Calculated properties

Calculations on Ca3S2Te (#164) with PET-OMAD-S+D3(BJ) (machine-learned potential) yield an elastic constant C44 of 48.94 GPa, a Poisson's ratio (Hill average) of 0.232, a longitudinal speed of sound in a polycrystal of 5.434 km/s, a transverse speed of sound in a polycrystal of 3.210 km/s and an elastic Debye temperature of 367.5 K.
Calculations on C6N6O3 (#176) (under 4 GPa) with HSE06+D3(BJ) yield a calculated smallest direct gap of 3.288 eV.
With PBEsol+DMFT, we obtain for InAuPd2 (#123) a largest lasting moment of a d shell in the paramagnet of 0.015 μB, a largest instantaneous moment of a d shell of 0.666 μB and a mass enhancement of the quasiparticles of 1.014.
Calculations on ZnTi2Ge (#123) with LDA yield a lowest optical phonon at the zone centre (negative if imaginary) of 153.7 cm⁻¹.